{"compound": "HF on Ru/Si-terminated RuSi(110) (CsCl type) with 15.4 F/nm² precoverage", "system": "0.97 nm² cell", "method": "rev-vdW-DF2", "remark": "the surface itself rearranges; the layer rearranges into a lower form than its reference; an adsorbed state may be short-lived; the layer has a lower arrangement that the search missed; the search may have missed a lower arrangement of the layer; may include a further rebuilding of the surface; the layer is metastable", "fluorine–hydrogen bond length in the adsorbate [Å]": 0.94}